First-principles data

ωB97M-V//ωB97X-D3(BJ) gives the gas-phase dissociation AlCl(OiPr)⁻ → Al(OiPr) + Cl⁻ (remark: not checked against measurements) a ΔE of dissociation at 0 K of 1.33 eV.

r2SCAN-D4//ωB97X-D3(BJ) predicts that the gas-phase dissociative ionization e⁻ + TaCl2Br → TaClBr⁺ + Cl + 2 e⁻ (remark: not checked against measurements; a ground state's spin is unsure) has a thermodynamic energy threshold E<sub>thr</sub> at 0 K of 12.41 eV.

r2SCAN-D4//ωB97X-D3(BJ) gives the unimolecular decomposition of TaCl<sub>4</sub>(OAc)(g) to TaCl<sub>3</sub>(OAc)(g) and Cl(g) (remark: not checked against measurements) a bond cleavage energy at 0 K of 4.04 eV.

DFT (LDA) predicts that La/Nb co-substituted Pca2₁ HfO<sub>2</sub> (La on 12.5% of cation sites, Nb on 12.5% of cation sites) (fully relaxed, one Hf<sub>24</sub>La<sub>4</sub>Nb<sub>4</sub>O<sub>64</sub> special quasirandom structure (SQS), single-domain, x_1 along the long axis and x_3 along P, with P referenced to fluorite) (remark: not checked against measurements) has an elastic stiffness C<sub>44</sub> of 83 GPa, an elastic stiffness C<sub>55</sub> of 76 GPa and an elastic stiffness C<sub>66</sub> of 117 GPa.

rev-vdW-DF2 with HSE06 band edges predicts that Ce on Ge's site in zinc-blende GeSi in F-43m (with the pure elements as reservoirs) (remark: not converged with the cell's size; not checked against measurements) has a defect formation enthalpy with the Fermi energy at midgap of 2.31 eV and a stable charge state q at midgap E<sub>F</sub> of -1 e.

HSE06 on r2SCAN geometries predicts that an O atom (neighbours Ga at 1.86 Å (which has 4 O), Zn at 2.00 Å (4 O), In at 2.23 Å (5 O); H at 2.20 Å; 2.2 Å from the defect) at interstitial H (charge 0; as H on metal; nearest metals Zn at 1.7 Å, Zn at 1.9 Å, In at 2.7 Å, Ga at 3.1 Å and In at 3.3 Å) in amorphous InGaZnO_x (In/Ga/Zn molar ratio 3/1/2) (remark: a learned potential made the glass; the structure isn't a minimum in HSE06; this form is never the stable one in HSE06) has a site-projected s spin magnetisation (PAW sphere) of 0.010 electrons and a p spin population ρ<sub>p</sub> inside the atom's PAW sphere of 0.176 electrons.

r2SCAN-D4//ωB97X-D3(BJ) gives an intermediate of the gas-phase ligand exchange CuCl + Al(C2H5)3 → Cu(C2H5) + Al(C2H5)2Cl (singlet, with both the old and the new bonds) (remark: not checked against measurements) a relative enthalpy at 298 K (vs. separated reactants) of -180.0 kJ/mol.

scalar-relativistic ωB97M-V predicts that an isolated pair of neutral Cs and Re atoms (lowest electronic state found, relative to the separate atoms) (remark: not checked against measurements; lacks spin-orbit coupling, which matters here) has an interatomic potential energy U(r) at r = 2 Å of 5.031 eV, an interatomic potential energy U(r) at r = 2.2 Å of 2.463 eV, an interatomic potential energy U(r) at r = 2.4 Å of 1.156 eV, an interatomic potential energy U(r) at r = 2.6 Å of 0.448 eV, an interatomic potential energy U(r) at r = 2.8 Å of 0.054 eV and an interatomic potential energy U(r) at r = 3 Å of -0.143 eV.

r2SCAN+rVV10//rev-vdW-DF2 predicts that Ru<sub>2</sub>Si<sub>3</sub> in Pbcn, no. 60 (remark: on a k-mesh that can miss the band edges) has a computed bandgap of 0.64 eV. When Ru2Si3 (Pbcn) is measured, the band gap is 1.04 eV (orthorhombic, single crystal).

r2SCAN+rVV10 predicts that the alpha-PbO<sub>2</sub>-type polymorph of TiO<sub>2</sub> with 2 scandium and 2 antimony co-substituted for titanium in every 8 formula units (lowest-energy config. found, stress = 0, SG C2/c) (remark: not checked against measurements; the α-PbO2-type cell is partly reconstructed; the α-PbO2-type cell's phonons weren't tested) has an average distance from Sc to its bonded neighbors of 2.140 Å, an ECN of Sc of 5.8, an average distance from Ti to its bonded neighbors of 1.942 Å, an ECN of Ti of 5.7, an average distance from Sb to its bonded neighbors of 1.981 Å and an ECN of Sb of 6.

LDA on PBEsol geometries predicts that a random distribution of interstitial oxygen in ScAl<sub>3</sub> in Pm-3m, no. 221 (12.0 defects per 100 lattice sites) has a density of states at the Fermi level of 0.37 states/(eV atom).

DFT-r2SCAN gives an In atom (bonded to 6 O; 3.35 Å from the defect) at interstitial H (charge -1; as a hydroxyl; nearest metals Zn at 2.6 Å, Ga at 2.6 Å, Ga at 2.7 Å, In at 3.3 Å and In at 3.3 Å) in amorphous In-Ga-Zn oxide (In:Ga:Zn = 1:3:2) (remark: such values missed their lab check, which had only other elements; a learned potential made the glass; metals trap two of the electrons, and in HSE06 such forms are almost never as stable as charge +1) a C_Q (e²qQ/h) of ¹¹⁵In of 305 MHz and a quadrupolar asymmetry parameter η<sub>Q</sub> of 0.43.

RPBE//r2SCAN+rVV10 gives the reaction GeCl2(g) + H* → GeHCl2* (insertion in a surface bond) at a surface Ge atom on H-covered Ge(110) (1.36 nm² cell) (remark: not checked against measurements) an adsorption energy before reaction (negative if bound) of 0.00 eV and a reaction energy ΔE, separated reactants → product of -0.18 eV.

DFT-HSE06 gives an O atom (bonded to 2 Si at 1.61 to 1.68 Å with an angle of 138°; 1.6 Å from the defect's centre; 0.2 Å into the Si from the Si/SiO2 interface at the channel's upper face) at a Si dangling bond (backed by two Si and one O) (charge +1; 1.0 Å into the Si from the Si/SiO2 interface at the channel's upper face) in a stack of Hf<sub>0.5</sub>Zr<sub>0.5</sub>O<sub>2</sub>/SiO<sub>2</sub> gate stack on Si(001) (remark: one small model of the interface) a ground-state intrinsic atomic orbital charge q<sub>IAO</sub> of O of -0.86 e.

r2SCAN + SOC + Boltzmann transport with a constant mean free path gives PdScGe in P-62m, no. 189 (structure optimized with r2SCAN) (remark: the same calculation in r2SCAN missed its lab check) a n<sub>H</sub>(295 K) from the magnitude of the mean Hall coefficient of 12.6 ×10²² cm⁻³ and a Hall mobility at 295 K divided by the mean free path in nm of 0.335 cm²/(V s).

DFT-r2SCAN gives B-doped wurtzite AlN with B on 8.33% of cation sites, confined to alternate (0001) planes (no external stress, supercell composition Al<sub>44</sub>B<sub>4</sub>N<sub>48</sub>) a static dielectric constant perpendicular to c at fixed strain of 8.51 and a static relative permittivity ε<sub>r</sub> along c at constant strain of 9.43.

scalar-relativistic r2SCAN gives the rhodium–lanthanum neutral-atom pair in isolation (spin treatment: unrestricted, state: lowest found) (remark: spin-contaminated, so the true ground state's may differ) a net number of unpaired electrons at 1.6 Å of 0.00 and a net number of unpaired electrons at 1.8 Å of 0.00.

DFT-PBEsol gives a H interstitial (H<sub>i</sub>) in fluorite-type CoSi<sub>2</sub> in Fm-3m, no. 225 (ground-state configuration along the migration path) (remark: not checked against measurements) a P<sub>min</sub>, lowest principal value of the elastic dipole tensor P<sub>ij</sub> (P > 0 for expansion) of 0.2 eV, an intermediate eigenvalue of the elastic dipole tensor (positive for lattice expansion) of 4.2 eV and a largest eigenvalue of the defect force-dipole tensor (positive when the defect expands the lattice) of 4.2 eV.

binary-encounter-Bethe (BEB) theory on Hartree-Fock orbitals with an ωB97M-V threshold predicts that gaseous GeMe(OMe)2 (name: dimethoxo(methyl)germanium) (remark: not checked against measurements) has a total electron-impact ionization cross section at 8 eV of 0.0167 Å², a total electron-impact ionization cross section at 10 eV of 0.270 Å², a total electron-impact ionization cross section at 12 eV of 0.538 Å², a total electron-impact ionization cross section at 15 eV of 1.59 Å², a total electron-impact ionization cross section at 20 eV of 4.45 Å² and a total electron-impact ionization cross section at 30 eV of 9.13 Å².

RPBE//rev-vdW-DF2 predicts that the step Al(acac)I2_ad → Al(acac)I_ad + I_ad on the Al/Co-terminated CoAl(110) slab (acac: acetylacetonate) (remark: an adsorbate has partly split; the barrier may be far too high, as the path may not begin at the reactant's lowest pose) has a forward barrier E<sub>a</sub>,fwd, referenced to the adsorbed reactant of 1.98 eV.

ωB97M-V//r2SCAN+rVV10 predicts that the reaction Hf(NEtMe)4 → HfC12H32N4(H)* (in which the surface's O-H bond parts, with what it took from the surface in brackets; Hf(NEtMe)4 = tetrakis(ethylmethylamido)hafnium) at a full inhibitor layer of bis(dimethylamino)dimethylsilane (bound by SiMe2(NMe2)2 + H* → SiC4H12N* + C2H7N; 1.7 per nm²), less one molecule per cell, on amorphous HfO<sub>2</sub> surface with an OH density of 6.7 nm⁻² (surface cell area 1.19 nm²) (remark: not checked against measurements; a product has no bond to the surface, and might desorb; one patch of a glass that a learned potential made) has an E(adsorbed products) − E(separated reactants) of -1.64 eV.

scalar-relativistic r2SCAN predicts that the silicon–selenium neutral-atom pair in isolation (energetically most favorable electronic state identified) has an energy separation of the two lowest-lying electronic configurations found at an internuclear distance of 0.3 Å of 0.69 eV, an energy separation of the two lowest-lying electronic configurations found at an internuclear distance of 0.35 Å of 0.23 eV, an energy separation of the two lowest-lying electronic configurations found at an internuclear distance of 0.4 Å of 0.65 eV, an energy separation of the two lowest-lying electronic configurations found at an internuclear distance of 0.45 Å of 0.15 eV, an energy separation of the two lowest-lying electronic configurations found at an internuclear distance of 0.5 Å of 0.04 eV and an energy separation of the two lowest-lying electronic configurations found at an internuclear distance of 0.6 Å of 0.03 eV.

r2SCAN-D4//ωB97X-D3(BJ) gives gaseous Al(OMe) (name: methoxoaluminium) (remark: not checked against measurements) a vertical ionization potential of 8.61 eV and an adiabatic ionisation potential (AIP) of 8.51 eV.

HSE06 on r2SCAN geometries gives an O vacancy (charge +1; the missing O was bonded to 1 Ga and 2 Zn; nearest metals Zn at 1.6 Å, Ga at 2.0 Å, Zn at 2.2 Å, Ga at 3.2 Å and In at 3.6 Å) in amorphous In-Ga-Zn oxide (In:Ga:Zn = 1:4:1) (remark: not checked against measurements; a learned potential made the glass; this form is never the stable one in HSE06) a square root of the second central moment of the full EPR spectrum due to In, Ga and H hyperfine interactions of 36.6 mT, a standard deviation σ of the entire In, Ga and H hyperfine pattern in ESR after removing the nucleus with the largest contribution of 9.1 mT and an effective fraction of the ~170-atom cell over which the spin is delocalised (participation ratio) of 0.042.

DFT-r2SCAN predicts that an In atom (bonded to 6 O; to 5 O without the defect; 3.74 Å from the defect) at an O vacancy (charge +2; the missing O was bonded to 4 In; nearest metals In at 2.1 Å, In at 2.3 Å, In at 2.7 Å, In at 2.9 Å and In at 3.2 Å) in amorphous In-Ga-Zn oxide (In:Ga:Zn = 10:1:1) (remark: such values missed their lab check, which had only other elements; a learned potential made the glass) has a C_Q (e²qQ/h) of ¹¹⁵In of -317 MHz and a quadrupolar asymmetry parameter η<sub>Q</sub> of 0.67.

r2SCAN+rVV10 predicts that a (110)-oriented rock-salt SrO/BaO superlattice (3 and 1 cation planes in turn, stress-free, space group Pmmm, pseudocubic axes a ≤ b) (remark: not checked against measurements) has a lattice parameter a of 5.243 Å, a b lattice parameter of 5.243 Å, a c of 5.249 Å, a V/f.u. of 36.07 Å^3 and a maximum deviation from 90° of the angles between lattice vectors of 0.4 °.

transition-state theory on rev-vdW-DF2//r2SCAN+rVV10 (no better than guessing on published processes) predicts that the initial uptake of MoO2Cl2 with no inhibitor on clean Mo(110) vs. amorphous Ta<sub>2</sub>O<sub>5</sub> with 4.7 OH/nm² (p<sub>precursor</sub> = 10 Pa) (remark: this method missed its lab check on sticking probabilities; first steps on ideal surfaces, not a film's selectivity; one patch of a glass that a learned potential made; the slab has a lower form; this approach missed its lab check on selectivity; uptake on Mo(110) may be too high; uptake on Ta2O5 may be too high) has a log10 of the uptake rate ratio of Mo(110) to Ta<sub>2</sub>O<sub>5</sub> at 250 °C of 0.0, a log10 of the uptake rate ratio of Mo(110) to Ta<sub>2</sub>O<sub>5</sub> at 400 °C of 0.0 and a log10 of the uptake rate ratio of Mo(110) to Ta<sub>2</sub>O<sub>5</sub> at 550 °C of 0.3.

HSE06 ΔSCF on r2SCAN+rVV10 geometries predicts that a Hf atom (in Cl3Hf; bonded to 3 Cl, and to 2 F and O of the surface) of reacted HfCl4 (split into Cl3Hf (on F and O) and Cl (on Al)) on F-terminated amorphous Al<sub>2</sub>O<sub>3</sub> (7.2 F nm⁻²) (surface coverage 0.90 nm⁻²) (remark: its lab check passed, but had no case like this; one small patch, and a learned potential made the glass; the surface is metastable, as it has a lower form; its calibration, in a metal, may not carry over; other products may be lower; less sure for a transition metal in a compound) has a BE(Hf 4f7/2) relative to E<sub>vac</sub> of the surface prior to adsorption (single-line experimental calibration) of 24.03 eV.

harmonic transition-state theory on r2SCAN+rVV10//rev-vdW-DF2 predicts that the elementary step PtI* → Pt* + I* on the Si-terminated (011) facet of PtSi (indexed in the cell with b < a < c) (remark: the same calculation in rev-vdW-DF2 missed its lab check on barriers) has a log₁₀ of the forward rate constant k<sub>f</sub> (s⁻¹) at 200 °C of 10.1, a log₁₀ of the forward rate constant k<sub>f</sub> (s⁻¹) at 300 °C of 10.4, a log₁₀ of the forward rate constant k<sub>f</sub> (s⁻¹) at 400 °C of 10.7 and a log10 of the backward rate constant in site⁻¹ s⁻¹ at 300 °C and unit coverages of 11.7.

ωB97X-D3(BJ) gives the gas-phase formation of Nb(SiH<sub>3</sub>)F<sub>4</sub> and HF from NbF<sub>5</sub> and SiH<sub>4</sub> by silylation a Nb–F interatomic distance for the bond that reacts in the first reactant of 1.87 Å, a Mayer bond order of the reacting Nb-F bond in the first reactant of 0.93, a Hirshfeld atomic charge on niobium in reactant 1 of 1.16 e, a length of the reacting H–Si bond in the second reactant of 1.48 Å and a Mayer bond order (MBO) of the reactive H–Si bond in the second reactant of 0.96.

r2SCAN+rVV10 gives an F atom (bonded to C of the surface) of reacted F2 (split into CH3F (with CH3 from the slab, with no bond to the surface) and F (on Si)) on α-cristobalite SiO<sub>2</sub>(101) surface with 4.9 Si-CH<sub>3</sub> groups per nm² (surface coverage 0.61 nm⁻²) (remark: other products may be lower) a d(F–C_surf) of 1.40 Å and a height relative to the topmost heavy atom of the surface before adsorption of 1.6 Å.

r2SCAN+rVV10 gives the reaction OH* + Hacac → acac* + H2O (Hacac = acetylacetone (enol)) on amorphous Ta<sub>2</sub>O<sub>5</sub> surface with an OH density of 4.7 nm⁻² (surface cell area 1.27 nm²) (remark: this method missed its lab check on barriers; one patch of a glass that a learned potential made; the slab has a lower form) a reaction barrier from the adsorbed state of 0.30 eV and an apparent barrier (transition state vs. separated reactants) of -1.07 eV.